With DFT-HSE06, we obtain for a (100)-oriented ZnAlNO surface in Pca2₁, No. 29 (11.0 Å thick film) a surface energy of 1.63 J/m2. With PET-MAD-S 1.6 (machine-learned potential), we obtain for a (001)-oriented eta-AuSn₄ surface in Ccce, No. 68 (6.5 Å thick film) a surface energy of 0.41 J/m2. With SevenNet-0 (machine-learned potential), we obtain for the (001) surface of LaIrAl2 in Cmcm (3.7 Å film) a surface energy of 1.24 J/m2. Calculations on a (101)-oriented RuAl₈ surface in I4/mmm, No. 139 (14.2 Å thick film) with DFT-HSE06 (remark: doubtful: it includes the strain energy of another functional's geometry) yield a surface energy of 1.15 J/m2. Calculations on a (100)-oriented Cu₂InAlS₄ surface in I4̄2m, No. 121 (13.5 Å thick film) with DFT-PBEsol yield a surface energy of 0.89 J/m2. Calculations on a (110)-oriented PbSn₂S₂Se surface in Cmc2₁, No. 36 (11.3 Å thick film) with HISS (remark: doubtful: it includes the strain energy of another functional's geometry) yield a surface energy of 0.03 J/m2. With DFT-PBEsol, we obtain for the (001) surface of Fr2HgF2Cl2 in I4/mmm (8.0 Å film) a surface energy of 0.04 J/m2. With HISS, we obtain for a (010)-oriented Cu₂HgIn₂S₅ surface in Cm, No. 8 (5.9 Å thick film) (remark: doubtful: it includes the strain energy of another functional's geometry) a surface energy of 0.59 J/m2. Calculations on the (110) surface of MgSc2Zn in P4/mmm (4.7 Å film) with DFT-r2SCAN yield a surface energy of 1.25 J/m2. With DFT-HSE06, we obtain for a (100)-oriented HfGe₂ surface in Cmcm, No. 63 (7.6 Å thick film) (remark: doubtful: it includes the strain energy of another functional's geometry) a surface energy of 1.73 J/m2. With PBEsol+D3, we obtain for a (100)-oriented RbLiBr₂ surface in Immm, No. 71 (4.3 Å thick film) (remark: doubtful: it includes the strain energy of another functional's geometry) a surface energy of 0.27 J/m2. Calculations on a (010)-oriented AgInSTe surface in Cc, No. 9 (8.6 Å thick film) with MS1 (remark: doubtful: it includes the strain energy of another functional's geometry) yield a surface energy of 0.30 J/m2. With DFT-HSE06, we obtain for a (010)-oriented CaRhZn surface in Pnma, No. 62 (13.1 Å thick film) (remark: doubtful: it includes the strain energy of another functional's geometry) a surface energy of 0.96 J/m2. Calculations on a (112̄0)-oriented TiNbAl surface in P6₃/mmc, No. 194 (9.2 Å thick film) with r2SCAN+rVV10 (remark: doubtful: it includes the strain energy of another functional's geometry) yield a surface energy of 2.47 J/m2. With DFT-HSE06, we obtain for a (100)-oriented KBH₄ surface in P4₂/nmc, No. 137 (9.3 Å thick film) a surface energy of 0.21 J/m2. With PET-OMat-S (machine-learned potential), we obtain for the (111) surface of Mg6Si2N in Fm-3m (9.8 Å film) a surface energy of 0.67 J/m2. Calculations on the (010) surface of NbV2C in Cmcm (13.2 Å film) with PET-OMAD-S (machine-learned potential) yield a surface energy of 2.64 J/m2. Calculations on a (100)-oriented RbMgSb surface in P4/nmm, No. 129 (12.1 Å thick film) with PET-OMAD-S (machine-learned potential) yield a surface energy of 0.43 J/m2. Calculations on a (001)-oriented LaCo₄B₄ surface in P4₂/n, No. 86 (5.6 Å thick film) with WC (remark: doubtful: it includes the strain energy of another functional's geometry) yield a surface energy of 2.90 J/m2. With PET-OMat-S (machine-learned potential), we obtain for a (110)-oriented MnRuIrGe surface in F4̄3m, No. 216 (8.5 Å thick film) a surface energy of 1.55 J/m2. With SG4, we obtain for a (101̄0)-oriented Mg₃Y₂Cu surface in P6₃/mmc, No. 194 (15.2 Å thick film) (remark: doubtful: it includes the strain energy of another functional's geometry) a surface energy of 1.02 J/m2. With SevenNet-0 (machine-learned potential), we obtain for a (112̄0)-oriented KLaS₂ surface in R3̄m, No. 166 (12.7 Å thick film) a surface energy of 0.62 J/m2. Calculations on a (101̄0)-oriented Zr₂Pd₄ZnAl surface in P3̄m1, No. 164 (7.4 Å thick film) with DFT (LDA) (remark: doubtful: it includes the strain energy of another functional's geometry) yield a surface energy of 2.30 J/m2. With DFT (LDA), we obtain for a (110)-oriented TaW₂Mo₈ surface in C2/m, No. 12 (8.3 Å thick film) (remark: doubtful: it includes the strain energy of another functional's geometry) a surface energy of 3.61 J/m2. With PET-OMat-S (machine-learned potential), we obtain for the (110) surface of Zr3FeN in Cmcm (9.3 Å film) a surface energy of 1.71 J/m2. With DFT (LDA), we obtain for a (110)-oriented Mg₃PdIn surface in C2/m, No. 12 (8.3 Å thick film) (remark: doubtful: it includes the strain energy of another functional's geometry) a surface energy of 1.05 J/m2. With PET-MAD-S 1.6 (machine-learned potential), we obtain for a (100)-oriented Ti₆O surface in Cmmm, No. 65 (8.8 Å thick film) a surface energy of 2.17 J/m2. Calculations on the (100) surface of YRuO3 in Pnma (8.7 Å film) with vdW-DF-C09 (remark: doubtful: it includes the strain energy of another functional's geometry) yield a surface energy of 1.96 J/m2. Calculations on a (100)-oriented CaYAgS₃ surface in P2₁/m, No. 11 (7.3 Å thick film) with DFT-PBEsol yield a surface energy of 0.89 J/m2. Calculations on a (110)-oriented LaPdGa₄ surface in Cmcm, No. 63 (12.5 Å thick film) with BEEF-vdW (remark: doubtful: it includes the strain energy of another functional's geometry) yield a surface energy of 0.91 J/m2. Calculations on a (101)-oriented Fe₄CoSi surface in P4/mmm, No. 123 (10.6 Å thick film) with HISS (remark: doubtful: it includes the strain energy of another functional's geometry) yield a surface energy of 1.86 J/m2. With AM05, we obtain for the (110) surface of MgZn2Te3 in C2221 (5.9 Å film) (remark: doubtful: it includes the strain energy of another functional's geometry) a surface energy of 0.29 J/m2.